Calculated properties

At the r2SCAN+rVV10//rev-vdW-DF2 level, the reaction CH3C(C)CC(CH2)CH2* + O* → CH3C(C)CC(CH)CH2* + OH* on Ru(10-15) (remark: the same calculation in rev-vdW-DF2 missed its lab check) shows an activation barrier from the separately adsorbed reactants of 1.63 eV. At the PBEsol on HSE06 geometries level, an interstitial C atom (C$_{i}$) in GaAs (charge +1, spin 1/2, about C2v symmetry, nucleus: Ga with 4 As at 2.44 to 2.45 Å, 6.21 Å from the atom with the most spin, mean of 2 alike) shows a net spin on the atom (in its Voronoi cell) of 0.002 electrons.